wurtzite AlN (P63mc), Bi on Al's site, neutral, 1e20 defects/cm³, averaged over directions | HSE06 (partly with r2SCAN force constants) + T-matrix and Boltzmann transport (remark: the same calculation in r2SCAN missed its lab check) | κL (300 K, boundary MFP 20 nm): 27.4 W m⁻¹ K⁻¹ | κL (300 K, boundary MFP 100 nm): 53.2 W m⁻¹ K⁻¹ | κL (300 K, boundary MFP 1000 nm): 73.7 W m⁻¹ K⁻¹
pseudomorphic Mo on bare θ-TaN(0001), ending in Ta | RPBE (remark: the same calculation in r2SCAN+rVV10 missed its lab check on wetting) | layer 1 addition energy per atom, relative to the equilibrium bulk metal (negative: wets): 0.18 eV | per-atom energy of added monolayer 2 with the unstrained bulk metal as zero: 0.14 eV | per-atom energy of added monolayer 3 with the unstrained bulk metal as zero: 0.30 eV | change in surface energy on adding the first monolayer, relative to the bulk metal: 0.40 J m-2 | average energy per atom to desorb the whole first monolayer as free atoms: 5.47 eV
amorphous indium-gallium oxide (1:5 In:Ga), Ga atom (bonded to 4 O; 3.54 Å from the defect) at an O vacancy holding two H (charge +2; as one H on metal and a hydroxyl; the missing O was bonded to 3 Ga; nearest metals Ga at 2.0 Å, Ga at 2.2 Å, Ga at 2.6 Å, Ga at 3.2 Å and Ga at 3.4 Å) | r2SCAN (remark: not checked against measurements; a learned potential made the glass; without the cell's charged background, about 0.2 eV higher per unit of positive charge; with the core hole its sign may differ) | Ga 1s binding energy shift without final-state effects, relative to the Ga average in the defect-free film: 0.09 eV | defect-induced initial-state shift in the Ga 1s binding energy of the same atom: 0.15 eV
gas-phase dissociation SnMe3(NHMe)⁺ → SnMe2(NHMe) + CH3⁺ | ωB97M-V//ωB97X-D3(BJ) (remark: not checked against measurements) | ΔE_diss(0 K): 5.15 eV